gallium zinc oxide (amorphous, 5 Ga per 1 Zn), O atom (bonded to 4 Ga at 1.90 to 2.25 Å), defect-free, quenched sample 5 by r2SCAN meta-GGA (remark: such values missed their lab check; a learned potential made the glass; the sign means little, as η is near 1) → quadrupole coupling C_Q of ¹⁷O -3.28 MHz, field-gradient asymmetry η 0.99
amorphous InGaZnO_x (In/Ga/Zn molar ratio 3/1/1), O atom (bonded to 4 In at 2.18 to 2.26 Å), defect-free, quenched sample 7 by r2SCAN meta-GGA (remark: such values missed their lab check; a learned potential made the glass; the sign means little, as η is near 1) → quadrupole coupling C_Q of ¹⁷O 2.05 MHz, field-gradient asymmetry η 0.95
indium gallium oxide (amorphous, 1 In per 1 Ga), O atom (bonded to 1 In and 2 Ga; 2.96 Å from the defect) at an O vacancy with one H 2.5 Å away (charge -1; as H on metal; the missing O was bonded to 3 In; the metals nearest to the vacant site are In at 1.6 Å, In at 1.9 Å, In at 2.2 Å, Ga at 3.2 Å and In at 3.5 Å) by HSE06 on r²SCAN geometries (remark: such values missed their lab check; a learned potential made the glass; metals trap two of the electrons, and in HSE06 such forms are almost never as stable as charge +1) → quadrupole coupling C_Q of ¹⁷O 5.22 MHz
amorphous In-Ga-Zn oxide (In:Ga:Zn = 3:2:1), O atom (bonded to 2 In and 1 Zn at 1.92 to 2.12 Å), defect-free, quenched sample 3 by r2SCAN meta-GGA (remark: such values missed their lab check; a learned potential made the glass) → quadrupole coupling C_Q of ¹⁷O 3.41 MHz, field-gradient asymmetry η 0.58
amorphous InGaZnO_x (In/Ga/Zn molar ratio 2/1/1), O atom (bonded to 1 In and 2 Ga; 3.31 Å from the defect) at an O vacancy holding one H (charge -1; as H on metal; the missing O was bonded to 1 Ga and 2 Zn; nearest metals Zn at 1.6 Å, Ga at 1.6 Å, Zn at 2.6 Å, Zn at 2.7 Å and Zn at 3.4 Å) by HSE06 on r²SCAN geometries (remark: such values missed their lab check; a learned potential made the glass; it may ionize in a larger cell; metals trap two of the electrons, and in HSE06 such forms are almost never as stable as charge +1) → quadrupole coupling C_Q of ¹⁷O 5.29 MHz
amorphous Ga-Zn oxide (Ga:Zn = 1:2), O atom (bonded to 2 Ga and 2 Zn; to 2 Ga and 1 Zn without the defect; 3.14 Å from the defect) at an O vacancy (charge 0; the missing O was bonded to 1 Ga and 3 Zn; nearest metals Zn at 1.5 Å, Ga at 1.7 Å, Zn at 2.2 Å, Zn at 2.2 Å and Zn at 3.3 Å) by HSE06 on r²SCAN geometries (remark: such values missed their lab check; a learned potential made the glass) → quadrupole coupling C_Q of ¹⁷O 4.75 MHz
amorphous InGaZnO_x (In/Ga/Zn molar ratio 1/4/1), O atom (bonded to 3 Ga; 3.75 Å from the defect) at an O vacancy (charge 0; the missing O was bonded to 3 Ga; nearest metals Ga at 1.5 Å, Ga at 1.7 Å, Ga at 2.5 Å, Ga at 3.3 Å and Ga at 3.5 Å) by r2SCAN meta-GGA (remark: such values missed their lab check; a learned potential made the glass) → quadrupole coupling C_Q of ¹⁷O 6.28 MHz, field-gradient asymmetry η 0.18
indium zinc oxide (amorphous, 2 In per 1 Zn), O atom (bonded to 2 In and 2 Zn; to 3 In and 2 Zn without the defect; 3.63 Å from the defect) at an O vacancy holding one H (charge -1; as H on metal; the missing O was bonded to 3 In; nearest metals In at 1.8 Å, In at 2.1 Å, In at 2.7 Å, In at 3.5 Å and In at 3.6 Å) by r2SCAN meta-GGA (remark: such values missed their lab check; a learned potential made the glass; it may ionize in a larger cell; metals trap two of the electrons, and in HSE06 such forms are almost never as stable as charge +1; the sign means little, as η is near 1) → quadrupole coupling C_Q of ¹⁷O 2.03 MHz, field-gradient asymmetry η 0.97